First-principles data

r2SCAN run on InGaZnO4 in the amorphous phase, Zn atom (bonded to 4 O; 3.52 Å from the defect) at an O vacancy holding one H (charge +1; as H on metal; the missing O was bonded to 1 In, 1 Ga and 1 Zn; nearest metals Ga at 2.0 Å, Zn at 2.0 Å, In at 2.5 Å, Zn at 3.2 Å and In at 3.4 Å) (remark: such values missed their lab check; a learned potential made the glass) finished: quadrupole coupling C_Q of ⁶⁷Zn = 26.3 MHz, field-gradient asymmetry η = 0.53